{"compound": "gas-phase reaction Al(C2H5)2(dmap) → Al(CH3N(CH3)CHCH(CH3)O)(C2H5) + C2H6", "system": "dmap: 1-dimethylamino-2-propoxide", "method": "PBE0-D3(BJ)", "abs(ν_imag) at the TS [1/cm]": 601, "transition-state C–H bond length for the bond being broken [Å]": 1.765, "transition-state Al–C bond length for the bond being broken [Å]": 2.25, "forming C-H bond distance at the TS [Å]": 1.264}
{"compound": "the gas-phase reaction Mo(OtBu)6 → Mo(OH)(OtBu)5 + Me2C=CH2", "method": "PBE0-D3(BJ)", "magnitude of the imaginary vibrational frequency at the first-order saddle point [1/cm]": 544, "length of the C-H bond being cleaved at the first-order saddle point [Å]": 1.177, "length of the O-C bond being cleaved at the first-order saddle point [Å]": 2.625, "transition-state O-H bond length (bond being formed) [Å]": 1.650}
{"compound": "gas-phase reaction AlH2Cp → AlH + CpH", "method": "PBE0-D3(BJ)", "remark": "a bond opens before this saddle, over an unknown barrier", "abs(ν_imag) at the TS [1/cm]": 737, "transition-state Al–C bond length for the bond being broken [Å]": 2.375, "transition-state Al–H bond length for the bond being broken [Å]": 1.777, "forming C-H bond distance at the TS [Å]": 1.371}
{"compound": "gas-phase reaction HfI4 + H2S → HfI3(SH) + HI", "method": "PBE0-D3(BJ)", "magnitude of the imaginary vibrational frequency at the first-order saddle point [1/cm]": 107, "length of the S-H bond being cleaved at the first-order saddle point [Å]": 1.898, "length of the Hf-I bond being cleaved at the first-order saddle point [Å]": 3.304, "transition-state I-H bond length (bond being formed) [Å]": 1.741, "transition-state Hf-S bond length (bond being formed) [Å]": 2.502}
{"compound": "gas-phase reaction Al(C2H5)3 → AlH(C2H5)2 + C2H4", "method": "PBE0-D3(BJ)", "abs(ν_imag) at the TS [1/cm]": 615, "transition-state C–H bond length for the bond being broken [Å]": 1.76, "transition-state Al–C bond length for the bond being broken [Å]": 2.155, "forming Al-H bond distance at the TS [Å]": 1.671}
{"compound": "gas-phase reaction Ti(NMe2)3(NEt2) → TiH(NMe2)3 + EtN=CHMe", "method": "PBE0-D3(BJ)", "magnitude of the imaginary vibrational frequency at the first-order saddle point [1/cm]": 109, "length of the C-H bond being cleaved at the first-order saddle point [Å]": 2.138, "length of the Ti-N bond being cleaved at the first-order saddle point [Å]": 2.492, "transition-state Ti-H bond length (bond being formed) [Å]": 1.784}
{"compound": "gas-phase reaction Al(OtBu)3 → Al(OH)(OtBu)2 + Me2C=CH2", "method": "PBE0-D3(BJ)", "magnitude of the imaginary vibrational frequency at the first-order saddle point [1/cm]": 1628, "length of the C-H bond being cleaved at the first-order saddle point [Å]": 1.282, "length of the O-C bond being cleaved at the first-order saddle point [Å]": 2.112, "transition-state O-H bond length (bond being formed) [Å]": 1.362}
{"compound": "gas-phase reaction SeHI → Se + HI", "method": "PBE0-D3(BJ)", "magnitude of the imaginary vibrational frequency at the first-order saddle point [1/cm]": 866, "length of the Se-H bond being cleaved at the first-order saddle point [Å]": 2.361, "length of the Se-I bond being cleaved at the first-order saddle point [Å]": 2.597, "transition-state I-H bond length (bond being formed) [Å]": 1.641}
{"compound": "gas-phase reaction RhHI2 → RhI + HI", "method": "PBE0-D3(BJ)", "remark": "a ground state's spin is unsure", "magnitude of the imaginary vibrational frequency at the first-order saddle point [1/cm]": 598, "length of the Rh-H bond being cleaved at the first-order saddle point [Å]": 2.478, "length of the Rh-I bond being cleaved at the first-order saddle point [Å]": 2.575, "transition-state I-H bond length (bond being formed) [Å]": 1.644}
{"compound": "the gas-phase reaction GaMe3 + H2O → GaMe2(OH) + CH4", "method": "PBE0-D3(BJ)", "magnitude of the imaginary vibrational frequency at the first-order saddle point [1/cm]": 1320, "length of the O-H bond being cleaved at the first-order saddle point [Å]": 1.229, "length of the Ga-C bond being cleaved at the first-order saddle point [Å]": 2.220, "transition-state C-H bond length (bond being formed) [Å]": 1.426, "transition-state Ga-O bond length (bond being formed) [Å]": 2.008}
{"compound": "gas-phase reaction GaH2(SH) → GaH + H2S", "method": "PBE0-D3(BJ)", "magnitude of the imaginary vibrational frequency at the first-order saddle point [1/cm]": 998, "length of the Ga-H bond being cleaved at the first-order saddle point [Å]": 1.617, "length of the Ga-S bond being cleaved at the first-order saddle point [Å]": 2.565, "transition-state S-H bond length (bond being formed) [Å]": 1.805}
{"compound": "gas-phase reaction MoCp2H2 + NH3 → MoCpH2(NH2) + CpH", "method": "PBE0-D3(BJ)", "magnitude of the imaginary vibrational frequency at the first-order saddle point [1/cm]": 1160, "length of the N-H bond being cleaved at the first-order saddle point [Å]": 1.409, "length of the Mo-C bond being cleaved at the first-order saddle point [Å]": 3.052, "transition-state C-H bond length (bond being formed) [Å]": 1.287, "transition-state Mo-N bond length (bond being formed) [Å]": 2.122}
{"compound": "gas-phase reaction Sb(OMe)3 → SbH(OMe)2 + HCHO", "method": "PBE0-D3(BJ)", "magnitude of the imaginary vibrational frequency at the first-order saddle point [1/cm]": 493, "length of the C-H bond being cleaved at the first-order saddle point [Å]": 1.470, "length of the Sb-O bond being cleaved at the first-order saddle point [Å]": 2.433, "transition-state Sb-H bond length (bond being formed) [Å]": 1.883}
{"compound": "gas-phase reaction TiEt(NMe2)3 → TiH(NMe2)3 + C2H4", "method": "PBE0-D3(BJ)", "magnitude of the imaginary vibrational frequency at the first-order saddle point [1/cm]": 177, "length of the C-H bond being cleaved at the first-order saddle point [Å]": 1.898, "length of the Ti-C bond being cleaved at the first-order saddle point [Å]": 2.558, "transition-state Ti-H bond length (bond being formed) [Å]": 1.741}
{"compound": "gas-phase reaction Bi(NiPr2)3 → Bi(NHiPr)(NiPr2)2 + propene", "method": "PBE0-D3(BJ)", "magnitude of the imaginary vibrational frequency at the first-order saddle point [1/cm]": 1202, "length of the C-H bond being cleaved at the first-order saddle point [Å]": 1.648, "length of the N-C bond being cleaved at the first-order saddle point [Å]": 1.554, "transition-state N-H bond length (bond being formed) [Å]": 1.163}
{"compound": "gas-phase reaction Al(CH3CH(CH2)CH3)2(acac) → Al(CH3C(O)CHC(CH2)O)(CH3CH(CH2)CH3) + CH3CH(CH3)CH3", "system": "acac: acetylacetonate", "method": "PBE0-D3(BJ)", "abs(ν_imag) at the TS [1/cm]": 1460, "transition-state C–H bond length for the bond being broken [Å]": 1.437, "transition-state Al–C bond length for the bond being broken [Å]": 2.132, "forming C-H bond distance at the TS [Å]": 1.49}